First-principles data

Σ31 (651)[-111] symmetric tilt grain boundary in bcc Ta / GGA-PBEsol (remark: not checked against measurements; may depend on the cell's size) / interfacial work of separation: 4.44 J m-2
symmetrical tilt grain boundary (10-12)[1-210] in hcp ruthenium / r²SCAN (remark: not checked against measurements) / interfacial work of separation: 5.69 J m-2
(-311)-oriented twin boundary within monoclinic HfO₂ / GGA-PBEsol (remark: not checked against measurements) / interfacial work of separation: 2.16 J m-2
Σ27 (115)[1-10] symmetric tilt grain boundary in L12 Al3Sc / RPBE (remark: not checked against measurements) / interfacial work of separation: 1.83 J m-2